| Crystal | Space group | System | Theory | Remark | Result |
|---|---|---|---|---|---|
| ordered Ga$_{3.5}$Al$_{3.5}$O$_6$F | P$\bar{1}$, no. 2 | intermediate defect pair | r²SCAN+SOC | - | density of states within about 0.4 eV of the Fermi level 0.091 states/eV per atom |
| Ca3 La1 Pt8 | P1, no. 1 | neutral Ca vacancy (V$_{\mathrm{Ca}}$) (next to 3 Ca, 1 La and 12 Pt), calculated in a cell of 36 atoms | TASK | - | density of states within about 0.4 eV of the Fermi level 0.502 states/eV per atom |
| Mo1 Si1 V2 | P4$_2$/mmc, no. 131 | - | DFT (LDA) | doubtful: the average over energy may be far from the value at the Fermi level itself, and can even change the other way | density of states within about 0.4 eV of the Fermi level 0.821 states/eV per atom |
| Ti3Cu3O | Fd-3m | In substituting for Cu (12-fold site), 1 in 12 | DFT (PBEsol) | doubtful: the average over energy may be far from the value at the Fermi level itself, and can even change the other way | density of states within about 0.4 eV of the Fermi level 0.871 states/eV per atom |
| ordered Ta$_{0.5}$Nb$_{0.5}$MoC | P3m1, no. 156 | substitutional Sc on the Ta site (Sc$_{\mathrm{Ta}}$), 1 of 4 replaced | HSE12s | - | density of states within about 0.4 eV of the Fermi level 0.297 states/eV per atom |
| Y5Si3 | Fmmm | Ga substituting for Si (10-fold site), 1 in 12 | HISS | - | density of states within about 0.4 eV of the Fermi level 0.673 states/eV per atom |
| Al1 As1 In2 N2 | P3m1, no. 156 | neutral H in an interstitial position (H$_{\mathrm{i}}$), calculated in a cell of 24 atoms | HISS | - | density of states within about 0.4 eV of the Fermi level 0.074 states/eV per atom |
| Ti6NiAg3Al2 | I4mm | - | hybrid DFT (HSE06) | - | density of states within about 0.4 eV of the Fermi level 0.809 states/eV per atom |
| Cu1 Hf1 Pt6 | P4/mmm, no. 123 | neutral H in an interstitial position (H$_{\mathrm{i}}$), calculated in a cell of 32 atoms | hybrid DFT (HSE06) | - | density of states within about 0.4 eV of the Fermi level 0.572 states/eV per atom |
| Co1 Hf12 N4 Zn11 | R3m, no. 160 | - | DFT (PBEsol) | doubtful: the average over energy may be far from the value at the Fermi level itself, and can even change the other way | density of states within about 0.4 eV of the Fermi level 0.578 states/eV per atom |
| Cr1 Ir5 Mo2 | Amm2, no. 38 | neutral Ir vacancy (V$_{\mathrm{Ir}}$) (site 3 of 3), calculated in a cell of 32 atoms | hybrid DFT (HSE06) | - | density of states within about 0.4 eV of the Fermi level 0.525 states/eV per atom |
| Ir1 O4 Ru1 | I4$_1$md, no. 109 | - | OFR2 | - | density of states within about 0.4 eV of the Fermi level 0.482 states/eV per atom |
| L12 TaCo$_3$ | Pm$\bar{3}$m, no. 221 | substitutional Be on the Co site (Be$_{\mathrm{Co}}$), 8.33% Be substitution | hybrid DFT (HSE06) | - | density of states within about 0.4 eV of the Fermi level 0.383 states/eV per atom |
| Hf1 Mg1 Pd1 Pt1 | F$\bar{4}$3m, no. 216 | - | DFT (PBEsol) | - | density of states within about 0.4 eV of the Fermi level 0.534 states/eV per atom |
| Bi2 Ga2 Sn1 | I4/mmm, no. 139 | substitutional Pb on the Sn site (Pb$_{\mathrm{Sn}}$), 1 of 5 replaced | DFT (LDA) | - | density of states within about 0.4 eV of the Fermi level 0.533 states/eV per atom |
| Ir3 Mo1 O8 | R$\bar{3}$, no. 148 | substitutional F on the O site (F$_{\mathrm{O}}$) (next to 3 Ir), 1 of 16 replaced | SCAN | - | density of states within about 0.4 eV of the Fermi level 0.362 states/eV per atom |
| Co3 Ir3 Mo2 | P$\bar{6}$m2, no. 187 | substitutional Cu on the Co site (Cu$_{\mathrm{Co}}$), 1 of 9 replaced | r²SCAN+rVV10 | - | density of states within about 0.4 eV of the Fermi level 0.580 states/eV per atom; spin polarisation near the Fermi level -5.72 %; net spin moment of the cell 10.6 μB; largest spin moment on one atom 1.632 μB |
| Ag1 Ga2 Sc8 | C2/m, no. 12 | neutral Sc vacancy (V$_{\mathrm{Sc}}$) (13-fold site), calculated in a cell of 33 atoms | DFT (r2SCAN) | doubtful: a label or description may not fit the structure that was computed | density of states within about 0.4 eV of the Fermi level 1.119 states/eV per atom |
| Ag3Zn3In | P63/m | neutral Zn-on-Ag antisite, 28-atom cell | SG4 | doubtful | density of states within about 0.4 eV of the Fermi level 0.235 states/eV per atom |
| MgCu2O3 | Pmmn | N substituting for O (4-fold site), 1 in 24 | r²SCAN+rVV10 | - | density of states within about 0.4 eV of the Fermi level 0.323 states/eV per atom |
| Al1 Ca3 Mg2 | P2/m, no. 10 | - | DFT (PBEsol) | - | density of states within about 0.4 eV of the Fermi level 0.704 states/eV per atom |
| Lu4B3C4 | P2/m | Si substituting for C (site 2 of 2), 1 in 16 | DFT (r2SCAN) | - | density of states within about 0.4 eV of the Fermi level 0.190 states/eV per atom |
| Mn2 W1 | Fd$\bar{3}$m, no. 227 | substitutional Ti on the Mn site (Ti$_{\mathrm{Mn}}$), 1 of 16 replaced | optB86b-vdW | - | density of states within about 0.4 eV of the Fermi level 1.356 states/eV per atom |
| Ir3 Rh1 | C2/m, no. 12 | neutral Ir-on-Rh antisite defect (Ir$_{\mathrm{Rh}}$), calculated in a cell of 32 atoms | r²SCAN+SOC | - | density of states within about 0.4 eV of the Fermi level 0.972 states/eV per atom |